DFT results

When the v$_{\mathrm{Al}}$-B$_{\mathrm{Al}}$ associate in AlN (charge -1, spin 1, about C1 symmetry, nucleus: Al with 4 N at 1.88 to 1.94 Å, 1.94 Å from the atom with the most spin) is calculated with PBEsol on HSE06 geometries, the e²qQ/h of ²⁷Al is 4.65 MHz and the Voronoi spin population of the atom is 0.001 electrons. When the reaction Zr* + NMe3(g) → Zr(NMe3)* at a top Zr atom (originally bonded to 6 F) on β-phase ZrF$_{4}$(100) (periodic surface cell, 1.54 nm² in area) is calculated with HSE06-D3(BJ)//r2SCAN+rVV10 (remark: not checked against measurements), the reaction energy of the ligand's uptake is -1.63 eV. We ran HSE06 on r2SCAN geometries on an O atom (bonded to 1 In, 1 Ga and 1 Zn at 1.83 to 2.15 Å) (the lower in coupling of 2 such) in amorphous In-Ga-Zn oxide (In:Ga:Zn = 3:2:1) (defect-free, quenched sample 7) (remark: such values missed their lab check; a learned potential made the glass) and found that its C_Q (e²qQ/h) of ¹⁷O is 4.63 MHz. We ran r2SCAN+rVV10 on the band of the scissor of NH2 bonded to Hf and Si (mixed with the scissor of NH2 bonded to Si; one mode per cell) at the reacting site after the step N-H* + Hf(NMe2)4 → N-Hf(NMe2)3* + HNMe2 on β-Si3N4(10-10) with 4.5 NH2 and 4.5 NH per nm² (1.3 nm² cell) (remark: such values missed their lab check in r2SCAN+rVV10; the product may have lower forms) and found that its harmonic frequency ω is 1575 cm^-1 and its harmonic wavenumber after deuteration (H → D) is 1156 cm^-1. We ran r2SCAN+rVV10 on the band of the bend of CH bonded to two C and Ru (mixed with the C-C stretch of CH bonded to two C and Ru; the 5th highest in wavenumber of 7 such; 2 modes per cell) at the reacting site after the step RuCp2 → Ru(C5H5)* + C5H5* on p(2×2)-O on Ru(0001) at a quarter monolayer in hcp hollows (computational cell 1.0 nm² in area) (remark: such values missed their lab check in r2SCAN+rVV10; the product may have lower forms) and found that its harmonic frequency ω of the band's lowest-frequency mode is 946 cm^-1 and its harmonic wave number of the uppermost mode in the band is 972 cm^-1. When Ni diffusion along the coincidence interface of Cu(111) with β-Si3N4(0001) (matched at 9:1 surface cells, rotated by 0°, Si3N4 strained by -0.3% and -0.3%) is calculated with RPBE (remark: the same calculation in r2SCAN missed its lab check; an idealized interface), the Ni_Cu–V_Cu pair migration barrier along [-101] is 1.44 eV, the Ni_Cu–V_Cu pair migration barrier along [1-21] is 1.44 eV, the migration energy of the Ni interstitial or interstitialcy along [-101] is 1.60 eV and the migration energy of the Ni interstitial or interstitialcy along [1-21] is 1.60 eV. We ran DFT (PBEsol) on Co (P6$_{3}$/mmc) (tensile axis ∥ [0001], all other σ$_{ij}$ = 0) (remark: past the first instability in PBEsol) and found that its stiffness of the softest long-wavelength acoustic mode at a tensile strain of 12.5% is 34.5 GPa and its stiffness of the softest long-wavelength acoustic mode at a tensile strain of 20% is -1.6 GPa. When the Y$_{\mathrm{Zr}}$-Si$_{\mathrm{Zr}}$ associate in monoclinic ZrO$_{2}$ (P2$_{1}$/c) (charge 0, spin 1/2, about C1 symmetry, nucleus: Zr with 7 O at 2.03 to 2.28 Å, 4.24 Å from the atom with the most spin) is calculated with PBEsol on HSE06 geometries (remark: a lower, rearranged state exists; the isotropic part is numerically unsure by about 3 MHz; the isotropic part lacks core polarization), the isotropic ⁹¹Zr HFCC is -22.5 MHz. When outward diffusion of H at the stepped Rh(211) surface (the most weakly bound atom of an adsorbed layer of 9.9 H atoms/nm² (7 per cell), with the others left on the surface, from its most stable site up to 2.15 Å deep to that on the surface, no tunneling) is calculated with BEEF-vdW + harmonic transition-state theory on rescaled rev-vdW-DF2 geometries and vibrations (remark: not checked against measurements; the saddle leads to a state with another adatom moved), the log10 k (k in s⁻¹) at 200 °C is 10.5, the log10 k (k in s⁻¹) at 300 °C is 10.9 and the log10 k (k in s⁻¹) at 400 °C is 11.2. We ran hybrid DFT (HSE06) on a regular As-As bond with added 2 F near the interface of Al$_{2}$O$_{3}$ on As-terminated In$_{0.5}$Ga$_{0.5}$As(001) (1.2 Å from interface 2 on the In$_{0.5}$Ga$_{0.5}$As side, bottom As-terminated In$_{0.5}$Ga$_{0.5}$As(001) surface in contact with Al$_{2}$O$_{3}$) (remark: one site in one model; a lower state of another sort isn't counted; the passivant doesn't stay bonded at the defect; includes a wider rearrangement of the stack; not checked against measurements) and found that its passivation energy referenced to molecular F$_{2}$ (negative = exothermic, E$_{F}$ at mid-gap of In$_{0.5}$Ga$_{0.5}$As) is -7.40 eV and its passivation reaction energy (negative if exothermic) from 2 HF, releasing H2 (Fermi level at mid-gap of In0.5Ga0.5As) is -1.59 eV. When O_i near the a-HfO$_{2}$/a-InGaZn$_{4}$O$_{7}$ interface (0.3 Å into amorphous HfO$_{2}$ from interface 2, bonded to 1 O at charge +2 and to 1 Hf + 1 In + 1 Zn at charge -2) is calculated with TASK (remark: one site in one model; a metastable level in HSE06; the glass itself may hold the carrier; includes a wider rearrangement of the stack; not converged with the cell's size; the same calculation in HSE06 missed its lab check), the E$_{t}$ − E$_{v}$ (-1/-2), a-InGaZn$_{4}$O$_{7}$ is 0.82 eV. We ran rev-vdW-DF2 on CH$_{3}$OH* → CH$_{2}$OH* + H* on Cp-precovered Ir(211) (1.6 Cp/nm²) (slab area 1.82 × 10⁻¹⁴ cm² per cell) (remark: this method missed its lab check on clean surfaces' barriers) and found that its activation barrier relative to the adsorbed reactant is 0.49 eV, its activation barrier for the back reaction starting from separately adsorbed products is 1.23 eV and its apparent activation barrier, referenced to the gas-phase reactant is -0.30 eV. When the band of the Si-O stretch of OH bonded to Si (mixed with the bend of OH bonded to Si; motion of the slab's own bonds; 7 modes per cell) at the reacting site before the step O-H* + Si(nPr)(OMe)3 → O-Si(OMe)3* + C3H8 on α-cristobalite SiO2(101) with 4.9 single silanols per nm² (1.6 nm² cell) is calculated with DFT (PBEsol) (remark: not checked against measurements; rough, from few k-points), the integrated IR absorption intensity per cell, summed over both in-plane polarisations is 900 km/mol. When a bilayer of GaSe-type In2SSe (S-In-In-Se from the bottom) in AbbA AbbA stacking (atomic planes listed from the bottom, A/B/C for anions and a/b/c for cations) is calculated with rev-vdW-DF2 (remark: not checked against measurements), the potential step (top vacuum minus bottom vacuum) is 467.7 mV. We ran DD-PBE0 on HSE06 geometries on the S$_{\mathrm{O}}$-S$_{\mathrm{O}}$ associate in monoclinic HfO$_{2}$ (P2$_{1}$/c) (charge +1, spin 1/2, on the O site with 3 Hf at a mean 2.08 Å and the O site with 3 Hf at a mean 2.08 Å, about C1 symmetry, nucleus: Hf with 6 O at 2.04 to 2.26 Å and 1 S at 2.60 Å, 2.6 Å from the atom with the most spin) (remark: this charge is never the stable one) and found that its Voronoi spin population of the atom is -0.001 electrons. We ran hybrid DFT (HSE06) on Re on Si's site in 4H-SiC (P63mc) (4H polytype, charge 0, spin 1/2, on the hexagonal site of Si, about Cs symmetry, nucleus: Si with 4 C at 1.88 to 1.89 Å, 3.13 Å from the atom with the most spin) (remark: a mean over unlike nuclei or directions) and found that its Voronoi spin population of the atom is 0.018 electrons, its PAW-sphere s spin population of the atom is 0.006 electrons, its PAW-sphere p spin population of the atom is 0.009 electrons and its integrated d spin density inside the atomic PAW sphere is 0.001 electrons.